First-principles data

Task: estimate the PBEsol on HSE06 geometries result for Cr_i in diamond-cubic germanium (at the measured lattice, charge +1, spin 5/2, about Td symmetry, nucleus: Cr with 10 Ge at 2.57 to 2.86 Å, part of the defect and with the most spin) (remark: not checked against measurements).
Answer: nuclear quadrupole coupling e²qQ/h of ⁵³Cr 0.00 MHz

Q: What does LAK ΔSCF on r²SCAN geometries give for a Ga atom (neighbours O at 1.82, 1.85, 1.88 and 1.90 Å; nearest metal Zn at 2.90 Å; 2.59 Å from the defect) at interstitial H (charge +1; as a hydroxyl; nearest metals Ga at 2.6 Å, In at 2.6 Å, In at 2.8 Å, In at 3.0 Å and In at 3.3 Å) in amorphous In-Ga-Zn oxide (In:Ga:Zn = 4:1:1) (remark: not checked against measurements; a learned potential made the glass; the structure isn't a minimum in HSE06; includes a lasting rearrangement of the glass; without the cell's charged background, about 0.2 eV higher per unit of positive charge)?
A: The Ga 2p chemical shift in binding energy, referenced to the average of all Ga sites in the defect-free film is 0.37 eV.

Task: estimate the finite-field PBEsol result for those unreacted O-H bonds that were held in place (4 per cell) around the step O-MoCl4* + BEt3 → O-MoEtCl3* + BEt2Cl (earlier: MoCl5 binds at O-H and loses Cl as HCl) on α-cristobalite SiO2(101) surface with 4.9 single silanol groups per nm² (in-plane cell area of 1.6 nm²) (remark: not checked against measurements; each bond is taken as a local mode).
Answer: sum of the infrared intensities of their stretching vibrations before the step, for light polarized along the surface normal 27 km/mol

Task: estimate the HISS result for an As vacancy near the pseudomorphic In0.5Al0.5As/In0.5Ga0.5As(001) interface (in the In0.5Al0.5As, 8.1 Å away from interface 2, site bonded to 2 aluminum and 2 indium atoms) (remark: one site in one model; includes a wider rearrangement of the stack; the same calculation in HSE06 missed its lab check).
Answer: U_eff (q = -1) 0.49 eV

Task: estimate the r²SCAN result for an O atom (bonded to 1 In and 3 Zn; 3.90 Å from the defect) at an O vacancy holding two H (charge +2; as one H on metal and a hydroxyl; the missing O was bonded to 4 Zn; nearest metals Zn at 1.9 Å, Zn at 1.9 Å, Zn at 2.1 Å, Zn at 3.2 Å and Zn at 3.4 Å) in amorphous In-Zn oxide (In:Zn = 1:3) (remark: not checked against measurements; a learned potential made the glass; without the cell's charged background, about 0.2 eV higher per unit of positive charge; with the core hole its sign may differ).
Answer: O 1s BE shift (initial state only) vs. mean O BE of the defect-free film 0.43 eV and O 1s BE shift (initial state only, same atom, defective minus pristine) -0.06 eV

Q: What does LAK with a full core hole on r²SCAN geometries give for a hydroxyl's O at interstitial H (charge +1) in amorphous InGaZnO4 (remark: such values missed their lab check; a learned potential made the glass; some sites aren't minima in HSE06; some sites include a lasting rearrangement of the glass)?
A: The site-averaged oxygen K-edge X-ray absorption centroid shift (12 sites bonded to 1 indium and 2 zinc atoms, each referenced to the same atom without the defect) is 0.93 eV.

Q: What does r²SCAN+rVV10 give for hexagonal La2O3(0001) + 11.6 HF/nm² (adsorbed on the bare surface) (surface area of 1.20 nm² per cell) (remark: a rebuilt layer, which a real surface needn't reach; from a provisional projection)?
A: The mean pre-modification ICOHP of the unbroken back bonds to O for a lifted surface La atom that binds 4 added F is -3.69 eV and the avg. intact La-O back-bond ICOHP (after modification, lifted surface La bonded to 4 added F) is -2.56 eV.

Q: What does r²SCAN molecular dynamics give for one impact of a neutral 35 eV Ar atom on Mo(110) with 0.5 ML O in threefold hollows, (2×1) (θ_i = 0°, aim point 0.1 Å off the centre of the largest gap between the top atoms, impact parameters 1.57 Å to Mo (0.1 Å below the top) and 1.60 Å to Mo (0.1 Å below the top), T = 0 K, depth zero at the host's topmost atom and positive inward) (remark: one trajectory, not a mean)?
A: The instantaneous penetration depth of the projectile at 1 fs is -3.84 Å, the instantaneous penetration depth of the projectile at 6 fs is -3.19 Å, the instantaneous penetration depth of the projectile at 11 fs is -2.54 Å, the instantaneous penetration depth of the projectile at 16 fs is -1.89 Å, the instantaneous penetration depth of the projectile at 21.1 fs is -1.27 Å and the instantaneous penetration depth of the projectile at 27.8 fs is -0.58 Å.

Q: What does HSE06 give for a near-interface H interstitial at Si3N4 on GaN(1-100) (depth of 0.8 Å in amorphous Si3N4 from interface 2, 1 N neighbor(s) in charge state +1, 1 Ga and 1 Si neighbor(s) in charge state -1) (remark: one site in one model)?
A: The spin-only total magnetic moment of the supercell, charge state 0 is 1 μB, the nearest-neighbour distance of the H atom (H–Si), q = 0 is 1.458 Å, the partial charge of the hydrogen atom from intrinsic atomic orbitals, charge state 0 is -0.18 e and the largest local magnetic moment by Hirshfeld analysis, on N, charge state 0 is 0.61 μB.

Q: What does rev-vdW-DF2//r²SCAN+rVV10 give for the reaction NH3(g) → NH2* + H* (dissociative adsorption; NH2 goes to the In atom and H to the As atom) at two bonded surface atoms (bare In and bare As) on clean InAs(110) (1.57 nm² cell) (remark: not checked against measurements)?
A: The adsorption energy before reaction, E(adsorbed) − E(separated) is -0.99 eV and the overall reaction energy, from the separated reactants to the product is 0.62 eV.

Task: estimate the HSE06 result for the Ga_As–Si_As pair in cubic gallium monoarsenide (energetically preferred configuration in each charge state) (remark: the spin is unsure).
Answer: algebraically smallest eigenvalue of P_ij, the elastic dipole tensor, in the 0 charge state (positive if the crystal expands) -0.8 eV, median of the three elastic dipole tensor eigenvalues for the defect with charge 0 (positive when the crystal tends to expand) 3.1 eV and P_1 in the 0 charge state (elastic dipole principal values ordered P_1 ≥ P_2 ≥ P_3, positive for dilatation of the crystal) 8.2 eV

Task: estimate the r²SCAN result for an O atom (bonded to 2 In and 1 Ga at 1.88 to 2.16 Å) in non-crystalline In–Ga–Zn oxide with [In]:[Ga]:[Zn] = 2:3:1 (melt-quench model no. 4, without defects) (remark: such values missed their lab check; a learned potential made the glass).
Answer: electric quadrupole coupling constant C_Q of the O-17 nucleus 5.36 MHz and asymmetry parameter η of the electric field gradient tensor 0.31

Task: estimate the r²SCAN result for polar orthorhombic (Pca21) ZrO2 with Ta on 6.25% of the cation sites and N on 3.12% of the anion sites (stress-free, one quasi-random Zr30Ta2O62N2 cell, uniform polarization reversal with the polar and spacer layers swapping roles) (remark: the same calculation in r2SCAN+rVV10 missed its lab check; another path to the same state is lower; real films switch at far lower fields).
Answer: E_c,int from the path's maximum slope, forward direction 10.6 MV/cm and intrinsic E_c from the steepest slope of the path (backward) 9.4 MV/cm

Task: estimate the RPBE on r²SCAN geometries result for In diffusing by the vacancy mechanism in ditantalum carbide (P-3m1) (replacing tantalum, with a tantalum-site vacancy as its partner) (remark: the same calculation in r2SCAN missed its lab check).
Answer: activation energy of diffusion at a fixed vacancy concentration 2.88 eV

Q: What does r²SCAN+rVV10 give for a Zn atom (bonded to 2 C, and to N of the surface) of intact adsorbed ZnMe2 on bare TiN (100) substrate (at a coverage of 0.86/nm²)?
A: The Zn-C bond distance is 1.98 Å, the r(Zn_ads–N_surf) is 2.07 Å and the height h above the top non-H atom of the adsorbate-free slab is 2.0 Å.

Q: What does PBEsol give for monolayer NbOBr2 in the NbOI2 structure (+2% along the halogen-bridged axis, metal-oxygen chain axis held at its value, relaxed from the polar configuration) (remark: not checked against measurements)?
A: The metal-oxygen chain-axis lattice constant is 3.864 Å, the lattice constant along the halide-bridged axis is 7.105 Å, the thickness t between the top and bottom planes of atoms is 4.14 Å, the M–M bond alternation across the halogen bridges, long minus short is 1.019 Å, the in-plane dipole moment per unit area (2D polarization) is 118 pC/m and the metal-ion effective charge averaged over its polar off-centering is 10.2 e.

Q: What does HSE06 ΔSCF on r²SCAN geometries give for Re_Ti in rutile titanium(IV) oxide (charge +3, atom: O with 1 Re at 1.86 Å and 2 Ti at 2.10 to 2.12 Å, 1.9 Å from the defect) (remark: such values missed their lab check)?
A: The E_B(O 1s) − E_B(O 1s, perfect crystal) is 0.79 eV.

Task: estimate the rev-vdW-DF2 result for CoCl adsorbed on the CH3-precovered (6.8 nm⁻²), Co/Si-terminated CoSi(100) surface (in-plane cell area 1.17 nm²) (remark: the layer rearranges into a higher form than its reference, and a lower one may exist).
Answer: shortest Co–Si bond length between adsorbate and surface 2.17 Å, shortest Co_ads–Co_surf distance 2.42 Å, shortest Cl–Co bond length between adsorbate and surface 2.28 Å and adsorbate Co–Cl bond length 2.19 Å

Q: What does optB88-vdW//rev-vdW-DF2 give for the reaction Ir(C2H4)2Cp(g) + 5/2 CH3OH(g) → Ir(s) + 9/2 C2H4(g) + 5/2 HCHO(g) (remark: this method missed its lab check, putting depositions too far uphill)?
A: The electronic contribution to the reaction energy is 2.45 eV, the free energy change of the reaction at 200 °C, 1 bar of each gas is -0.66 eV, the free energy change of the reaction at 300 °C, 1 bar of each gas is -1.21 eV and the free energy change of the reaction at 400 °C, 1 bar of each gas is -1.76 eV.

Task: estimate the PBE0-D3(BJ)//ωB97X-D3(BJ) result for the reaction of Zr(OH)3Cl with H2O to form Zr(OH)4 and HCl in the gas phase (remark: the same calculation in ωB97M-V missed its lab check on activation energies; the saddle lies below the separated products).
Answer: Δ‡H at 298 K (singlet PES, referenced to separated reactants) 17.3 kJ mol⁻¹

Q: What does one-shot HSE06 on r²SCAN+rVV10 orbitals and geometries give for a substrate-free Hf0.5Zr0.5O2 film 6 cation layers thick, cut parallel to the (100) plane of the antipolar Pbca crystal (indexed with a = 10.0 Å, b = 5.2 Å, c = 5.1 Å, alternating Hf/Zr planes, +3% in-plane biaxial strain, unpassivated) (remark: not checked against measurements; it may have no barrier to the lower form; only metastable)?
A: The surface energy (mean of both faces, relative to the equally strained crystal) is 1.6 J/m² and the E − E_bulk(monoclinic P21/c, unstrained) is 620.1 meV per cation.

Q: What does PBEsol give for an individual Ru adatom at the Hf(0001) B-step with triangular microfacets (remark: the same calculation in r2SCAN+rVV10 missed its lab check on barriers; the adatom is metastable, as it's lower once it enters or rearranges the surface)?
A: The terrace hopping barrier, upper terrace is 0.286 eV, the barrier to adatom hopping along the ascending step edge, on the lower terrace side is 0.073 eV, the downhill hopping barrier across the step, from the upper edge is 1.761 eV, the Ehrlich–Schwöbel barrier via hopping (saddle-point energy at the step minus that on the terrace) is 1.312 eV, the step-down diffusion barrier via atomic exchange, relative to the upper-edge site is 0.313 eV and the additional step-edge barrier for exchange descent, taken as descent saddle energy minus terrace saddle energy is -0.136 eV.

Task: estimate the HSE06 result for near-interface oxygen vacancy in a-La2O3/a-HfO2 (a-La2O3 side, 5.8 Å from interface 2, site with 4 La nearest neighbors) (remark: one site in one model; includes a wider rearrangement of the stack; not converged with the cell's size; a lower structure may be missing; this method missed its lab check; includes rebonding).
Answer: vertical charge transition level above the VBM of amorphous La2O3 (charge +2 → +1) 4.32 eV, Franck-Condon shift in the final state of the +2 → +1 charge transition 0.99 eV, vertical charge transition level above the VBM of amorphous La2O3 (charge +1 → +2) 2.31 eV, Franck-Condon shift in the final state of the +1 → +2 charge transition 1.03 eV and configuration-coordinate difference ΔQ between the +2 and +1 charge states 10.6 amu^½ Å

Task: estimate the ωB97M-V//ωB97X-D3(BJ) result for gaseous SnH3(hmds) (name: (bis(trimethylsilyl)amido)trihydridotin).
Answer: cation relaxation energy (E_relaxed − E_neutral geometry) -0.58 eV